* tetragonal ordered CdTe0.5Se0.5 [P-4m2], (0 0 1) face, top layer a half-occupied layer of Cd, then Te, from the bulk band edges: HSE CBM depth below vacuum 4.2 eV
* Zn2SeS [P3m1], (01-12) surface, ending in half a plane of Zn over Se, from the bulk band edges: r²SCAN CBM depth below vacuum 4.0 eV
* clinoenstatite-type GeMgO3, (1 1 0) face, top layer O, then Mg, from the bulk band edges: r²SCAN CBM depth below vacuum 3.9 eV
* triclinic CuF6Ge [P-1], (1 0 -1) face, top layer F, then 2 F, from the bulk band edges: r²SCAN CBM depth below vacuum 6.9 eV
* tetragonal ordered Mg0.5Hg0.25Zn0.25S [I-42m], (1 1 0) face, top layer HgZnS2, then S, from the bulk band edges: r²SCAN CBM depth below vacuum 4.5 eV
* monoclinic ordered CdSiAs1.5P0.5 [C2], (1 1 0) face, top layer a half-occupied layer of As, then Cd, from the bulk band edges: r²SCAN CBM depth below vacuum 3.3 eV
* V3O7 [C2/c], (100) surface, ending in O over O and VO, from the bulk band edges: r2SCAN+U CBM depth below vacuum 5.7 eV
* tetragonal Ag2MgSe4Sn [I-4], (0 0 1) face, top layer a half-occupied layer of AgMg, then 2 Se, from the bulk band edges: r2SCAN+rVV10 CBM depth below vacuum 5.4 eV
* monoclinic C10H8O6Zn [C2/c], (1 1 1) face, top layer H (out of HC2), then H (out of H2C2), HC (out of ZnHCO3), H, H, HO, C, ZnO3 (out of ZnHCO3), HC2 (out of H2C2), 2 C (out of HC2) and HO2, from the bulk band edges: HSE CBM depth below vacuum 2.4 eV
* trigonal AlGeO3 [P-31m], (10-10) face, top layer AlO2, then Ge2O2, from the bulk band edges: r²SCAN CBM depth below vacuum 2.8 eV
* rhombohedral CoLa2O12Sr2W2 [R-3m], (0001) face, top layer Sr, then 3 O, from the bulk band edges: HSE CBM depth below vacuum 1.7 eV
* orthorhombic BaBiClO2 [Cmcm], (1 0 1) face, top layer O, then BaBiCl, from the bulk band edges: HSE CBM depth below vacuum 1.2 eV
* Ag2PbO2 [C2/c], (11-1) surface, ending in half a plane of Ag over PbO, from the bulk band edges: HSE CBM depth below vacuum 3.0 eV
* orthorhombic Bi2O6W [Aea2], (1 0 0) face, top layer a half-occupied layer of O, then O, from the bulk band edges: r²SCAN CBM depth below vacuum 4.8 eV
* Cu4ZnFeGe2S8 [Amm2], (102) surface, ending in Cu2S2 over FeGeS2, from the bulk band edges: HSE CBM depth below vacuum 4.0 eV
* monoclinic GdP5 [P21/m], (0 1 0) face, top layer a half-occupied layer of GdP, then P, from the bulk band edges: r²SCAN CBM depth below vacuum 4.4 eV